DFT results

At the LDA level, VPd (Pm3̄m) (remark: without LO-TO splitting) shows a maximum zone-center phonon frequency (no LO-TO splitting) of 156 cm^-1.
At the MACE-MPA-0 (machine-learned potential) level, A15 AuTi₃ (remark: without LO-TO splitting) shows a maximum zone-center phonon frequency (no LO-TO splitting) of 293 cm^-1.
At the PET-OMAD-S+D3(BJ) (machine-learned potential) level, YHBrI (P63mc) (+2% uniaxial strain along [0001], other dimensions held) (remark: without LO-TO splitting) shows a maximum zone-center phonon frequency (no LO-TO splitting) of 1055 cm^-1.
According to GGA-PBEsol, AlNiMnW (F4̄3m) (under +1.5% shear between [001] and [110]) (remark: without LO-TO splitting) has a maximum zone-center phonon frequency (no LO-TO splitting) of 339 cm^-1.
According to GGA-PBEsol, Au₃CuTa₄Zr₄ (I4mm) (remark: without LO-TO splitting) has a maximum zone-center phonon frequency (no LO-TO splitting) of 205 cm^-1.
At the r²SCAN level, Al₄NbLu (F4̄3m) (remark: without LO-TO splitting) shows a maximum zone-center phonon frequency (no LO-TO splitting) of 500 cm^-1.
According to PET-OMat-S+D3(BJ) (machine-learned potential), In₂Cd₂Zn₃S₈ (F222) (remark: without LO-TO splitting) has a maximum zone-center phonon frequency (no LO-TO splitting) of 329 cm^-1.
According to GGA-PBEsol, MoRhCu (Imm2) (remark: without LO-TO splitting) has a maximum zone-center phonon frequency (no LO-TO splitting) of 248 cm^-1.
According to GGA-PBEsol, Al₂ZnSe₄ (I4̄2m) (-1% equibiaxial strain in (110)) (remark: without LO-TO splitting) has a maximum zone-center phonon frequency (no LO-TO splitting) of 406 cm^-1.
According to rVV10, AlInO₃ (Cmc2₁) (remark: without LO-TO splitting) has a maximum zone-center phonon frequency (no LO-TO splitting) of 756 cm^-1.
According to GGA-PBEsol, InGaPAs (R3m) (remark: without LO-TO splitting) has a maximum zone-center phonon frequency (no LO-TO splitting) of 351 cm^-1.
According to r²SCAN, CuAu₂Mg₃ (Cmmm) (remark: without LO-TO splitting) has a maximum zone-center phonon frequency (no LO-TO splitting) of 287 cm^-1.